DFT results

With r2SCAN, we obtain for the undissociated screw dislocation in Se1 Zn1 [#216] (Burgers vector 1/2⟨110⟩, line along ⟨110⟩, lowest core structure found, dipole array with cores 20 Å apart) (remark: not checked against measurements) a shortest Zn-Se bond length at the dislocation core of 2.31 Å and a largest Zn–Se bond distance in the core region of 2.59 Å.